a free-standing (001) film of 6 cation layers cut from polar orthorhombic (Pca21) HfO2, polar axis c, at -3% biaxial strain, with 1 × (OH⁻ added on the positive face and H⁺ added on the negative face) per 25 Å² cell by r2SCAN+rVV10 (remark: not checked against measurements) => mean bond distance from O to its 2 nearest-neighbor cations at the surface the polarization points away from 1.99 Å, mean Bader charge on O atoms coordinated to 2 cations on the negatively poled surface -1.25 e, mean bond distance from O to its 3 nearest-neighbor cations at the surface the polarization points away from 2.13 Å, mean Bader charge on O atoms coordinated to 3 cations on the negatively poled surface -1.34 e, avg. OH–cation bond length (CN 2, negative polar face) 2.15 Å, mean atoms-in-molecules (AIM) charge of OH shared by 2 cations on the negatively poled face -0.67 e
freestanding ZrO2 membrane with (100) faces and 6 cation layers, derived from the centrosymmetric Pbcn polymorph, indexed on a 5.0 × 5.6 × 5.2 Å cell, in-plane lattice relaxed, with areas as cut, bare by r2SCAN+rVV10 (remark: not checked against measurements; the Pbcn crystal isn't quite a minimum; the film left that phase as it relaxed, and what it became depends on the search) => average bond length of 2-fold coordinated O at the surface with the lower vacuum level 1.98 Å, mean Bader (AIM) charge per O atom bonded to 2 cations at the face whose vacuum level lies lower -1.22 e, average bond length of 4-fold coordinated O at the surface with the lower vacuum level 2.22 Å, mean Bader (AIM) charge per O atom bonded to 4 cations at the face whose vacuum level lies lower -1.38 e